Computed values

formula  system  functional  remark  result
gas-phase dissociation BBr3(NCMe) → BBr2(NCMe) + Br  NCMe: acetonitrile  CCSD(T)//ωB97X-D3(BJ)  not checked against measurements  bond dissociation energy at 0 K 3.01 eV
clean Ir(111)  C atom (bonded to 3 H and S) of intact adsorbed MeSH, coverage 0.98 per nm²  PBEsol ΔSCF on r2SCAN+rVV10 geometries  its lab check passed, but had no case like this  core-level C 1s binding energy (from the Fermi level, calibrated to one measured line) 284.74 eV